{"formula": "Cs2Ca2H2Cl3F", "sg": "Fmmm, No. 69", "xc": "HSE06", "lattice constant a [Å]": 9.227, "lattice constant b [Å]": 10.11, "lattice constant c [Å]": 11.06, "density [g/cm³]": 3.047, "mean distance to the nearest neighbour [Å]": 2.665}